Calculated properties

We ran r2SCAN meta-GGA on a F(O)-V(O) pair in α-tin(II) oxide (space group P4/nmm, No. 129) (charge +1) (remark: such values missed their lab check, which had only other elements) and found that its initial-state Sn 3d core-level binding-energy shift relative to the perfect crystal, averaged over 2 atoms 1.8 Å from the defect center is 0.34 eV, its initial-state Sn 3d core-level binding energy shift relative to the pristine crystal, averaged over 2 atoms at 3.3 Å from the defect center (lower value of 2 inequivalent site types at that distance) is 0.29 eV and its initial-state ΔE_B(Sn 3d) w.r.t. perfect crystal (avg. of 2 atoms at r = 3.3 Å from defect center, higher-valued of 2 site types at this r) is 0.38 eV.